{"compound": "K3AuSe2", "space_group": "R-3c", "system": "neutral Se(i) defect, 24-atom simulation cell, with respect to the elemental phases", "method": "HSE", "formation energy [eV]": 0.5}
{"compound": "IrPt4Pd3", "space_group": "C2/m", "system": "neutral Pd(Ir) defect, 32-atom simulation cell, with respect to the elemental phases", "method": "HSE", "remark": "doubtful: it includes the strain energy of another functional's geometry", "formation energy [eV]": -0.4}
{"compound": "MgIn2SnO6", "space_group": "R3", "system": "neutral Mg(In) defect (site 2 of 2), 40-atom simulation cell, with respect to the elemental phases", "method": "LAK", "remark": "doubtful: it includes the strain energy of another functional's geometry", "formation energy [eV]": 0.4}
{"compound": "ordered ScTe0.25Se0.75", "space_group": "Pmmm", "system": "neutral v(Se) defect (site 1 of 2), 32-atom simulation cell, with respect to the elemental phases", "method": "r2SCAN+rVV10", "formation energy [eV]": 4.1}
{"compound": "RhSn4", "space_group": "C2/m", "system": "neutral v(Sn) defect, supercell of 30 atoms, under rhodium-rich conditions", "method": "r²SCAN", "remark": "doubtful: the cell, or its vacuum, may be too small for this result", "formation energy [eV]": 0.7}
{"compound": "La2PdZn", "space_group": "P21/m", "system": "neutral v(Zn) defect, 32-atom simulation cell, with respect to the elemental phases", "method": "GGA-PBEsol", "formation energy [eV]": 0.9}
{"compound": "RbCl2", "space_group": "I4/mmm", "system": "neutral Ar(i) defect, supercell of 30 atoms, under rubidium-rich conditions", "method": "HSE", "remark": "doubtful: it includes the strain energy of another functional's geometry", "formation energy [eV]": 0.3}
{"compound": "ScRu3Sn2", "space_group": "P-3m1", "system": "neutral Sc-on-Sn antisite (site 1 of 3), 36-atom cell, from the pure elements", "method": "r2SCAN-L", "remark": "doubtful: it includes the strain energy of another functional's geometry", "formation energy [eV]": 0.0}
{"compound": "ZrMnGa5", "space_group": "P4/mmm", "system": "neutral Zr-on-Ga antisite (11-fold site), 28-atom cell, from the pure elements", "method": "r²SCAN", "formation energy [eV]": 0.2}
{"compound": "GaSb", "space_group": "R-3m", "system": "neutral Ga vacancy, 28-atom cell, Ga-rich", "method": "HSE", "remark": "doubtful: it includes the strain energy of another functional's geometry", "formation energy [eV]": 2.1}
{"compound": "Zr5Pb3", "space_group": "P63/mcm", "system": "neutral Pb vacancy, 32-atom cell, Pb-rich", "method": "r²SCAN", "formation energy [eV]": 3.4}
{"compound": "Ga7AlAsSb7", "space_group": "R3m", "system": "neutral Al(Ga) defect (site 2 of 7), 48-atom simulation cell, with respect to the elemental phases", "method": "r2SCAN+D3(BJ)", "remark": "doubtful: it includes the strain energy of another functional's geometry", "formation energy [eV]": 0.0}
{"compound": "Rh2PtSn", "space_group": "P4/mmm", "system": "neutral Sn vacancy, 32-atom cell, from the pure elements", "method": "rev-vdW-DF2", "remark": "doubtful: it includes the strain energy of another functional's geometry", "formation energy [eV]": 2.5}
{"compound": "CaNi2P2O8", "space_group": "R-3", "system": "neutral v(O) defect (1-fold site), 52-atom simulation cell, with respect to the elemental phases", "method": "LDA", "remark": "doubtful: it includes the strain energy of another functional's geometry", "formation energy [eV]": 4.3}
{"compound": "GaAlAsSb", "space_group": "Pmm2", "system": "neutral v(Sb) defect (next to 2 Al and 4 Ga), 24-atom simulation cell, with respect to the elemental phases", "method": "mBEEF", "remark": "doubtful: it includes the strain energy of another functional's geometry", "formation energy [eV]": 1.4}
{"compound": "Cu3AsS4", "space_group": "P-43m", "system": "neutral v(S) defect, 32-atom simulation cell, with respect to the elemental phases", "method": "r²SCAN", "formation energy [eV]": 1.0}
{"compound": "Mo6IrCu", "space_group": "Pm-3", "system": "neutral Ir vacancy, 32-atom cell, from the pure elements", "method": "PET-OMat-S (machine-learned potential)", "formation energy [eV]": 4.1}
{"compound": "MgRuNiGa", "space_group": "F-43m", "system": "neutral Mg(Ga) defect, 32-atom simulation cell, with respect to the elemental phases", "method": "LDA", "remark": "doubtful: it includes the strain energy of another functional's geometry", "formation energy [eV]": 1.1}
{"compound": "MoPd12", "space_group": "Im-3", "system": "neutral Mo(i) defect, supercell of 26 atoms, under palladium-rich conditions", "method": "LDA", "remark": "doubtful: it includes the strain energy of another functional's geometry", "formation energy [eV]": 0.7}
{"compound": "NaBa3Ta2O9", "space_group": "P-3m1", "system": "neutral Na-on-Ba antisite (site 1 of 2), 30-atom cell, from the pure elements", "method": "PET-OMat-S (machine-learned potential)", "formation energy [eV]": 4.8}
{"compound": "Be2Hf", "space_group": "P6/mmm", "system": "neutral v(Hf) defect, supercell of 36 atoms, under hafnium-rich conditions", "method": "GAM", "remark": "doubtful: it includes the strain energy of another functional's geometry", "formation energy [eV]": 7.4}
{"compound": "Ti2Ni2Cu2InAl", "space_group": "P-4m2", "system": "neutral Cu(Ti) defect (14-fold site), 32-atom simulation cell, with respect to the elemental phases", "method": "r2SCAN+rVV10", "formation energy [eV]": 1.5}
{"compound": "Ni6AuCu2Sn3", "space_group": "I4/mmm", "system": "neutral Ni vacancy (8-fold site), 24-atom cell, from the pure elements", "method": "LDA", "remark": "doubtful: it includes the strain energy of another functional's geometry", "formation energy [eV]": 0.6}
{"compound": "Nb2PtPd9", "space_group": "P4/mmm", "system": "neutral Pt(Nb) defect, 24-atom simulation cell, with respect to the elemental phases", "method": "MACE-MPA-0 (machine-learned potential)", "formation energy [eV]": 1.1}